DFT results

r2SCAN+rVV10 predicts that P-3m1 Ta2C(0001) on P63/mmc Be(0001) has a separation work of 4.69 J/m2, a minimum distance across the interface d_min of 2.37 Å and a ΔΦ (Ta2C relative to Be) of -0.38 eV.
r2SCAN+rVV10 gives Pnma HfSi(001) on R-3m Ge4As2Te7(0001) (remark: this method failed a lab check: work of separation) a separation work of 1.12 J/m2.
r2SCAN+rVV10 predicts that a NiGe(001) (Pnma)/Li2Se(111) (Fm-3m) junction (remark: this method failed a lab check: work of separation) has a separation work of 0.53 J/m2.
r2SCAN+rVV10 predicts that a Ca3GeO(001) (Imma)/RbHgF3(110) (Pm-3m) junction has a separation work of 3.08 J/m2, a minimum distance across the interface d_min of 2.15 Å and a dipole-induced potential shift at the interface of -3.07 eV.
r2SCAN+rVV10 gives a NiB(010) (Cmcm)/As2O5(100) (P212121) junction (remark: this method failed a lab check: work of separation) a separation work of 1.38 J/m2.
r2SCAN+rVV10 gives a SrSb2O6(10-12) (P-31m)/Se(10-10) (P3121) junction a separation work of 0.48 J/m2, a minimum distance across the interface d_min of 1.67 Å and a dipole-induced potential shift at the interface of 0.83 eV.
r2SCAN+rVV10 gives a SrRuO3(010) (Pnma)/YSe(100) (Fm-3m) junction a separation work of 4.76 J/m2, a minimum distance across the interface d_min of 2.14 Å and a ΔΦ (SrRuO3 relative to YSe) of 2.27 eV.
r2SCAN+rVV10 gives the Al-terminated Ti2AlN(0001) (211 MAX type)–V(110) interface an ideal work of separation (W_sep) of 3.98 J/m2, a min(W_sep, 2γ_metal) of 3.98 J/m2, a contact angle (CA) of 69 ° and an equilibrium interface separation d_eq of 2.18 Å.
r2SCAN+rVV10 predicts that a MoP(10-10) (P-6m2)/TlBiTe2(10-14) (R-3m) junction (remark: this method failed a lab check: work of separation) has a separation work of 0.77 J/m2.
r2SCAN+rVV10 gives R3c ZnSnO3(11-20) on F-43m GaN(110) a separation work of 3.37 J/m2, a minimum distance across the interface d_min of 1.83 Å and a dipole-induced potential shift at the interface of 0.61 eV.
r2SCAN+rVV10 gives a FeNi3(100) (Pm-3m)/AlF3(01-12) (R-3c) junction (remark: this method failed a lab check: work of separation) a separation work of 0.55 J/m2.
r2SCAN+rVV10 gives the MoB2(10−14) (rhombohedral MoB2 type)–Au(001) interface an ideal work of separation (W_sep) of 2.86 J/m2, a min(W_sep, 2γ_metal) of 2.79 J/m2, a contact angle (CA) of 0 ° and an equilibrium interface separation d_eq of 1.96 Å.